formula & symmetry & theory & mean Bader effective charge Q_B of Ca [e] & mean Bader effective charge Q_B of Pd [e] & mean Bader effective charge Q_B of In [e] \\
\hline
Ca2Pd2In & C2/c & DFT (r2SCAN) & 1.37 & -1.20 & -0.34 \\